Q: What does DFT-r2SCAN give for TaNb2W [P4/mmm]?
A: The DOS(E$_{F}$) (with SOC) is 1.10 per eV per atom and the cohesive energy with SOC is 6.95 eV atom⁻¹.

Task: estimate the DFT-r2SCAN result for orthorhombic La2 O6 W1 [Pbca, No. 61].
Answer: energy spacing of the two uppermost valence bands 0.00 eV